{"compound": "atomic hydrogen adsorbed on the Al-terminated (100) surface of RuAl with 1.9 preadsorbed PF₃ per nm²", "system": "supercell area of 1.07 nm²", "method": "rev-vdW-DF2", "minimum adsorbate–surface H–Ru distance [Å]": 1.66}
{"compound": "atomic H on RuSi(110) (CsCl structure, Ru/Si termination) precovered with 8.2 Cl nm⁻²", "system": "supercell area of 0.97 nm²", "method": "rev-vdW-DF2", "remark": "the surface itself rearranges; the layer rearranges into a lower form than its reference; the search may have missed a lower arrangement of the layer", "minimum adsorbate–surface H–Ru distance [Å]": 1.65, "minimum adsorbate–surface H–Si distance [Å]": 1.89}